Simulation summary

With rVV10, we obtain for triclinic Ti3PtS4Se2Te2 [P1] (remark: without LO-TO splitting) an ω_max(Γ) of 357 cm-1.
With GGA-PBEsol, we obtain for rhombohedral LaScIn2O6 [R-3] (under uniaxial strain of +1.6% in the [11-20] direction, other dimensions fixed) (remark: without LO-TO splitting) an ω_max(Γ) of 568 cm-1.
Calculations on rhombohedral Sc2NS [R-3m] with GGA-PBEsol (remark: without LO-TO splitting) yield an ω_max(Γ) of 452 cm-1.
Calculations on NaAg2ScCl6 [R-3] (+2% uniaxial strain along [1-100], other dimensions held) with GGA-PBEsol (remark: without LO-TO splitting) yield an ω_max(Γ) of 276 cm-1.
Calculations on hexagonal MoVTe4 [P-6m2] with rVV10 (remark: without LO-TO splitting) yield an ω_max(Γ) of 278 cm-1.
With GGA-PBEsol, we obtain for orthorhombic Ag2CdPbS2Se2 [Fmm2] (remark: without LO-TO splitting) an ω_max(Γ) of 265 cm-1.
With GGA-PBEsol, we obtain for rhombohedral SrPtAuZn [R3m] (using the SrPtCuZn cell parameters) (remark: without LO-TO splitting) an ω_max(Γ) of 226 cm-1.
With HSE, we obtain for NbIrCo2 [P4/mmm] (-0.8% biaxial strain in the (110) plane) (remark: without LO-TO splitting) an ω_max(Γ) of 271 cm-1.
With r²SCAN, we obtain for hexagonal CaCdOSe [P6_3mc] (remark: without LO-TO splitting) an ω_max(Γ) of 540 cm-1.
With HSE, we obtain for fluorite-type PtAl2 (remark: without LO-TO splitting) an ω_max(Γ) of 296 cm-1.
With PET-OMAD-S (machine-learned potential), we obtain for tetragonal Au3Cu [I4/mmm] (remark: without LO-TO splitting) an ω_max(Γ) of 162 cm-1.
With GGA-PBEsol, we obtain for trigonal PbGe2Si5 [P3m1] (remark: without LO-TO splitting) an ω_max(Γ) of 461 cm-1.